Simulation summary

According to r2SCAN+U+rVV10, MoTlHBr₆ (C2, #5) has a volume per atom of 29.8 A^3/atom.

At the r2SCAN+rVV10 level, SnSrI₄ (C2/m, #12) shows a volume per atom of 43.0 A^3/atom.

At the r2SCAN+rVV10 level, FrCl₈ (C2/m, #12) shows a volume per atom of 29.2 A^3/atom.

At the r2SCAN+rVV10 level, Tl₄SeCl₂ (I4̄2d, #122) shows a volume per atom of 30.1 A^3/atom.

According to r2SCAN+rVV10, (H₃O)Br·H₂O (P2₁/c, #14) has a volume per atom of 10.6 A^3/atom.

At the r2SCAN+U level, RuCoSrO₆ (P312, #149) shows a volume per atom of 12.8 A^3/atom.

At the r²SCAN level, Ba2FeNi2N2 (Cmce) shows a volume per atom of 19.9 A^3/atom.

At the r2SCAN+rVV10 level, Y₂Rb₃SbTe₆ (C2/m, #12) shows a volume per atom of 36.9 A^3/atom.

According to r²SCAN, PuCuSrS₄ (P2₁/m, #11) has a volume per atom of 21.3 A^3/atom.

At the r²SCAN level, Sn₂Ir₂Ba (I4/mmm, #139) shows a volume per atom of 24.1 A^3/atom.

According to r2SCAN+rVV10, Ag₂BaGeSe₃S (Cm, #8) has a volume per atom of 25.5 A^3/atom.

At the r2SCAN+U level, Fe₄Ce₂Rb₂O₉ (Cmmm, #65) shows a volume per atom of 14.3 A^3/atom.

According to r²SCAN, ordered Cs₀.₅Rb₁.₅HgSn (Pm, #6) has a volume per atom of 43.1 A^3/atom.

According to r²SCAN, AuAg₄La (F4̄3m, #216) has a volume per atom of 20.2 A^3/atom.

At the r2SCAN+rVV10 level, InSb₂Te (C2/m, #12) shows a volume per atom of 29.6 A^3/atom.

At the r2SCAN+U level, Pu₂BaCs₂O₇ (I4/mmm, #139) shows a volume per atom of 18.8 A^3/atom.

According to r²SCAN, Sc₈C₃NS₃ (R3̄m, #166) has a volume per atom of 15.6 A^3/atom.

According to r²SCAN, BeRu₂Ta (Fm3̄m, #225) has a volume per atom of 13.5 A^3/atom.

At the r2SCAN+U level, SrFeCmHfO₆ (F4̄3m, #216) shows a volume per atom of 12.8 A^3/atom.

According to r2SCAN+U+rVV10, Rb2CrI6 (Fm-3m) has a volume per atom of 38.6 A^3/atom.

At the r2SCAN+rVV10 level, NpSc₂Rb₂Te₆ (C2/m, #12) shows a volume per atom of 37.2 A^3/atom.

According to r²SCAN, VCr₂Tl₂Se₆ (C2/m, #12) has a volume per atom of 24.5 A^3/atom.

According to r²SCAN, Cu₃YSr₂O₇ (Pmmm, #47) has a volume per atom of 12.4 A^3/atom.

At the r²SCAN level, AlZr₄Si (P4/mcc, #124) shows a volume per atom of 20.2 A^3/atom.

According to r²SCAN, Ir₂CdO₆ (P3̄1m, #162) has a volume per atom of 12.3 A^3/atom.

At the r²SCAN level, Au₃Sr₅ (I4/mcm, #140) shows a volume per atom of 33.3 A^3/atom.

According to r2SCAN+rVV10, Li2SnBr6 (R-3) has a volume per atom of 26.6 A^3/atom.

At the r2SCAN+rVV10 level, NpUK₂S₄ (P2/m, #10) shows a volume per atom of 26.9 A^3/atom.

According to r²SCAN, AlNa₃B₄O₉ (P2₁/m, #11) has a volume per atom of 10.5 A^3/atom.

At the r²SCAN level, Zn₅Pt₆Mg (Immm, #71) shows a volume per atom of 14.3 A^3/atom.

At the r2SCAN+rVV10 level, NbI2Br2Cl (P-1) shows a volume per atom of 33.3 A^3/atom.

According to r²SCAN, CoMgGe (Pnma, #62) has a volume per atom of 14.8 A^3/atom.